Calculated properties

Task: estimate the GFN1-xTB (tight binding) result for AlB5N3As3 [Amm2] (remark: doubtful: it relaxed to a cell whose proportions differ from the given one's by over 8%).
Answer: near-Fermi-level density of states (DOS, window half-width ≈ 0.4 eV) 0.288 states/eV per atom